{"formula": "CrCl2 (chromium chloride)", "sg": "P2_1/c", "xc": "r2SCAN+U", "density [g/cm³]": 2.82, "energy above competing phases [meV/atom]": 21, "measured": "CrCl2 (Pnnm): density = 2.88 g/cm³ (298 K)"}
{"formula": "Ca-Sn compound Ca5Sn3", "sg": "I4/mcm", "xc": "r2SCAN", "density [g/cm³]": 3.76, "energy above competing phases [meV/atom]": 40, "cohesive energy [eV/atom]": 3.25, "states at Fermi level [per eV per atom]": 0.74}
{"formula": "Ce6CoBi2", "sg": "P21/c", "xc": "r2SCAN", "density [g/cm³]": 7.52, "cohesive energy [eV/atom]": 4.17, "states at Fermi level [per eV per atom]": 0.83}
{"formula": "LiPb2FeO4", "sg": "C2", "xc": "r2SCAN+U", "density [g/cm³]": 7.34, "energy above competing phases [meV/atom]": 206}
{"formula": "Li-Sr-In compound Li5Sr8In3", "sg": "Pm-3m", "xc": "r2SCAN", "density [g/cm³]": 3.16, "energy above competing phases [meV/atom]": 19, "cohesive energy [eV/atom]": 2.08, "states at Fermi level [per eV per atom]": 0.70}
{"formula": "La3OsI3 (lanthanum osmium iodide)", "sg": "P2_1/m", "xc": "PBE", "density [g/cm³]": 6.11, "energy above competing phases [meV/atom]": -38, "cohesive energy [eV/atom]": 4.66}
{"formula": "VClF2", "sg": "I4_1/amd", "xc": "r2SCAN", "density [g/cm³]": 2.64, "cohesive energy [eV/atom]": 4.66}
{"formula": "Cs7Na5Ce4F24 (cesium sodium cerium fluoride)", "sg": "P2_1", "xc": "r2SCAN+U", "density [g/cm³]": 4.42, "energy above competing phases [meV/atom]": 23}